DFT results

Formula, System, Theory, Remark, Result
amorphous SiO2 with 4.1 OH per nm², "etch step (*O)3Si(OH) + H2O(g) → (*O)2Si(OH)2 + *OH (H2O breaking the Si-O back bond, with a neighbouring group of the surface as the proton's relay), at the Si that starts bonded to O at 1.60, O at 1.63, O at 1.64 and O at 1.64 Å, whose 1.60 Å bond breaks, 1.45 nm² cell", r²SCAN+rVV10, "one patch of a glass that a learned potential made; one site of one small amorphous model; the surface is metastable, as it has a lower form", "position of the slab's highest filled level prior to reaction, with the vacuum level set to zero -8.14 eV; lowest unoccupied level of the slab relative to the vacuum level before reaction -1.93 eV"
F-covered Ge(110) with one adatom bound to each topmost Ge, "etch step (*Ge)(*GeF)2GeF + H2O(g) → (*Ge)(*GeF)GeF(OH) + *GeHF (H2O breaking the Ge-Ge chain bond), lateral cell size: 1.36 nm²", r²SCAN+rVV10, "its k-points omit Γ, so the gap may be too wide", "position of the slab's highest filled level prior to reaction, with the vacuum level set to zero -7.59 eV; lowest unoccupied level of the slab relative to the vacuum level before reaction -5.52 eV"
(0001)-oriented β-Si3N4 capped with F and NH at respective areal densities of 6.0 and 6.0 per nm², "etch step (*N)2SiF2 + HCl(g) → (*N)SiClF2 + *NH (HCl breaking the Si-N back bond; once the site has reacted with 1 HF; the site also has a dative bond to *NH2), lateral cell size: 1.50 nm²", r²SCAN+rVV10, one edge is a state of the slab's back, "position of the slab's highest filled level prior to reaction, with the vacuum level set to zero -6.47 eV; lowest unoccupied level of the slab relative to the vacuum level before reaction -1.86 eV"
"Si0.5Ge0.5(100)-(2×1), with one H on each dimer atom", "etch step (*GeH)(*Si)2SiH + H(g) → (*Si)2SiH2 + *GeH• (H• breaking the Si-Ge dimer bond, from the Si side), at a site with one Si that starts bonded to H at 1.49, Si at 2.35, Si at 2.36 and Ge at 2.46 Å, whose 2.46 Å bond breaks, 1.22 nm² cell", r²SCAN+rVV10, "its k-points omit Γ, so the gap may be too wide; one random arrangement of the alloy", "position of the slab's highest filled level prior to reaction, with the vacuum level set to zero -5.06 eV; lowest unoccupied level of the slab relative to the vacuum level before reaction -3.38 eV"
"AlN(11-20), otherwise clean", "reaction H2(g) + C2H5* → H* + C2H6(g) (exchange with a surface group; the molecule's H atom bonds to the surface group's C atom, and the rest of the molecule stays on the surface) at a surface Al atom, H on an adjacent N atom, 1.07 nm² surface cell", r²SCAN+rVV10, "its k-points omit Γ, so the gap may be too wide", "ε_HOMO of the starting slab relative to the vacuum level -5.60 eV; slab LUMO energy relative to vacuum before the reaction step -2.32 eV; highest occupied level of the slab relative to the vacuum level after the reaction and removal of any gaseous product -5.75 eV; slab ε_LUMO referenced to the vacuum level (after the step, any evolved gas removed) -2.32 eV"
dimerized Si(100)-(2×1) with one terminal Si-F bond per dimer atom, "etch step (*Si)2(*SiF)SiF + NF3(g) → (*Si)(*SiF)SiF2 + *Si(NF2) (NF3 breaking the Si-Si back bond), lateral cell size: 1.18 nm²", r²SCAN+rVV10, "its k-points omit Γ, so the gap may be too wide", "position of the slab's highest filled level prior to reaction, with the vacuum level set to zero -6.77 eV; lowest unoccupied level of the slab relative to the vacuum level before reaction -5.34 eV"